formula & symmetry & theory & theoretical density [g/cm3] & formation energy ΔE$_{cp}$ relative to the most competing phases [meV atom⁻¹] \\
\hline
InGeSe$_3$ & R$\bar{3}$, No. 148 & vdW-DF3-opt2 & 5.52 & -34 \\